Simulation summary

PET-MAD-S 1.6 (machine-learned potential) run on ordered Ba0.5Sr0.5Hf0.5Ti0.5O3 in F-43m, (001) in-plane biaxial strain of -0.8% finished: strain energy per atom = 1.992 meV atom⁻¹, average of the two in-plane principal stresses (tension taken as positive) = -3.050 GPa
PBE run on alpha-germanium telluride in R3m, uniaxially strained by +1.2% along [0001] finished: strain energy per atom = 0.353 meV atom⁻¹, axial stress under uniaxial loading (tensile positive) = 0.095 GPa
SevenNet-l3i5 (machine-learned potential) run on beta-silicon nitride, (0001) in-plane biaxial strain of +3.6% finished: strain energy per atom = 42.99 meV atom⁻¹, average of the two in-plane principal stresses (tension taken as positive) = 17.23 GPa
PBEsol run on Mg2SSe in P-4m2, +1% uniaxial strain along [110], other dimensions held finished: strain energy per atom = 0.471 meV atom⁻¹, axial stress under uniaxial loading (tensile positive) = 0.651 GPa
PBEsol run on molybdenum disulfide (MoS2), 2D sheet, uniaxially strained in-plane by -1.6%, normal to a shortest lattice vector finished: strain energy per atom = 3.243 meV atom⁻¹, uniaxial stress as force per unit width (positive for tension) = -2.248 N/m
MACE-MPA-0 (machine-learned potential) run on Sc3InO6 in R3, uniaxially strained by -1.2% along [0001] finished: strain energy per atom = 1.088 meV atom⁻¹, axial stress under uniaxial loading (tensile positive) = -2.340 GPa
PBE run on MgCd2STe2 in Imm2, (100) in-plane biaxial strain of +2% finished: strain energy per atom = 4.584 meV atom⁻¹, average of the two in-plane principal stresses (tension taken as positive) = 1.250 GPa
SevenNet-l3i5+D3(BJ) (machine-learned potential) run on α-Bi2SeO5 in Aem2, uniaxially strained by +0.5% along [001] finished: strain energy per atom = 0.113 meV atom⁻¹, axial stress under uniaxial loading (tensile positive) = 0.450 GPa
PBE run on GeSi2N4 in P21/m, (001) in-plane biaxial strain of -2% finished: strain energy per atom = 11.93 meV atom⁻¹, average of the two in-plane principal stresses (tension taken as positive) = -8.566 GPa
MACE-MPA-0 (machine-learned potential) run on Na4Au3 in Cmmm, (001) in-plane biaxial strain of +0.5% finished: strain energy per atom = 0.150 meV atom⁻¹, average of the two in-plane principal stresses (tension taken as positive) = 0.210 GPa
PET-MAD-S 1.6 (machine-learned potential) run on ordered Ga0.5In0.5N in R-3m, biaxially strained by -3.6% in the (0001) plane, cell otherwise fixed finished: strain energy per atom = 53.12 meV atom⁻¹, average of the two in-plane principal stresses (tension taken as positive) = -23.44 GPa
PET-MAD-S 1.6 (machine-learned potential) run on orthorhombic magnesium germanium nitride in Pna21, (100) in-plane biaxial strain of +2% finished: strain energy per atom = 9.066 meV atom⁻¹, average of the two in-plane principal stresses (tension taken as positive) = 6.010 GPa
MEAM (force field) run on Co3Cu4 in R-3m, (0001) in-plane biaxial strain of +1% finished: strain energy per atom = 2.022 meV atom⁻¹, average of the two in-plane principal stresses (tension taken as positive) = 2.733 GPa
PBEsol run on Ge2SiN4 in I-42d, +2% biaxial strain in the (001) plane finished: strain energy per atom = 7.638 meV atom⁻¹, average of the two in-plane principal stresses (tension taken as positive) = 5.822 GPa
PET-OMAD-S (machine-learned potential) run on BaCu2SnSe4 in Ama2, -2.4% biaxial strain in the (100) plane, other dimensions held finished: strain energy per atom = 7.991 meV atom⁻¹, average of the two in-plane principal stresses (tension taken as positive) = -2.157 GPa
MACE-MPA-0 (machine-learned potential) run on TiVO4 in I41md, +2.25% biaxial strain in the (001) plane, other dimensions held finished: strain energy per atom = 9.036 meV atom⁻¹, average of the two in-plane principal stresses (tension taken as positive) = 5.919 GPa